formula, space group, case, method, remark, result
Al3Ti(110)-Al surface carrying an atomic Br adlayer, -, periodic surface cell of 1.4 square nanometres, rev-vdW-DF2, the surface itself rearranges, work function for an areal density of 7.1 adsorbates per nm² 5.16 eV; layer-averaged Bader charge of the adsorbates at a surface density of 7.1 nm⁻² -0.76 e
Cu(111) with 25% of its top-layer atoms replaced by Ti, -, -, r²SCAN+rVV10, the added element's arrangement is assumed, "ε_d (surface-layer Cu, E_F = 0) -3.17 eV; ε_d (surface-layer Ti, E_F = 0) 0.29 eV"
gas-phase reaction Ti(NMe2)(OiPr)3 → Ti(NMe2)(OiPr)2 + OiPr, -, -, PBE0-D3(BJ), -, Ti-O bond distance to the departing ligand in the reactant complex 1.801 Å; total Wiberg-Mayer bond index to the leaving ligand 0.95; reciprocal of the compliance constant of the bond that breaks 342 N/m; QTAIM charge of the leaving ligand in the reactant -0.59 e; electronic dissociation energy to unrelaxed fragments 468 kJ mol⁻¹
fully strained (unrelaxed in-plane) epitaxial Nb layer on W(100), -, -, r²SCAN+rVV10, -, epitaxial strain vs. relaxed bcc (100) of the film material (tension > 0) -4.0 %
IrAl, "Pm-3m, #221", "randomly distributed O interstitials, c = 6.1/100 per lattice site", GGA-PBEsol, "a cell changed shape, which a film might not allow; not fully relaxed", "g(E_F), electronic density of states per atom at the Fermi level 0.24 states/(eV atom)"
AlN, "P6_3mc, #186", "ordered alloy with Cd substituting for 1 of 8 Al atoms, hexagonal wurtzite, P3m1-symmetric Al7CdN8 cell with no net charge, shear deformation in the (10-10)[-12-10] system, otherwise stress-free", r²SCAN, not checked against measurements; earlier instabilities weren't tested, theoretical shear strength at the first true-stress peak 15.9 GPa; engineering shear strain γ at the ideal shear strength 24.5 %; solute-induced relative change in the ideal shear strength (ISS) of the host -20.1 %
alpha-Al2O3, R-3c, "C on O's site next to N on O's site, charge +3, C1 symmetry", RPBE at r²SCAN's lattice, -, length of the defect's C-N bond 1.297 Å
La-substituted wurtzite AlN (8.33% cation-site substitution), -, "stress-free, one Al44La4N48 SQS, homogeneous ferroelectric reversal along the path through the layered-hexagonal nonpolar reference", GGA-PBEsol, the same calculation in r2SCAN+rVV10 missed its lab check; real films switch at far lower fields, "homogeneous-switching coercive field from the path's steepest slope, forward 27.8 MV/cm; E_c (intrinsic, max. path slope, backward) 27.4 MV/cm"
a-InZnO (In:Zn = 1:2), -, "O atom (bonded to 1 In and 3 Zn at 1.94 to 2.26 Å), non-defective cell, melt-quench realization 1", r²SCAN, such values missed their lab check; a learned potential made the glass, ¹⁷O quadrupole coupling constant (C_Q) 3.08 MHz; asymmetry η_Q of the quadrupole coupling tensor 0.70
amorphous In-Ga oxide (In:Ga = 3:1), -, "O atom (of a hydroxyl; neighbours In at 2.14 Å (which has 6 O), In at 2.25 Å (6 O), In at 2.27 Å (6 O); H at 0.995 Å; 0.99 Å from the defect) at an O vacancy holding two H (charge +2; as one H on metal and a hydroxyl; the missing O was bonded to 1 In and 2 Ga; nearest metals In at 1.8 Å, Ga at 1.8 Å, Ga at 2.7 Å, Ga at 2.9 Å and Ga at 3.5 Å)", r²SCAN ΔSCF, "a learned potential made the glass; without the cell's charged background, about 0.2 eV higher per unit of positive charge", ΔE_B(O 1s) with respect to the pristine-film O average 1.34 eV
Y5Si3C, P63/mcm, r2SCAN structure, LAK + Boltzmann transport with a constant relaxation time, the same calculation in r2SCAN missed its lab check on Hall coefficients for a constant mean free path; so anisotropic that a polycrystal's value can lie far from the mean, "initial slope dρ_H/dB of the ordinary Hall resistivity for B ∥ a at 295 K (negative if electron-like) 9.97 ×10⁻¹⁰ m³/C; low-field ordinary R_H (295 K, H ∥ c) -40.1 ×10⁻¹⁰ m³/C; directionally averaged low-field Hall coefficient R_0 at T = 295 K -6.71 ×10⁻¹⁰ m³/C"
formation of the InF⁺/Cl⁻ ion pair in electron collisions with free InFCl molecules, -, -, CCSD(T)//ωB97X-D3(BJ), not checked against measurements, thermochemical threshold at 0 K 8.18 eV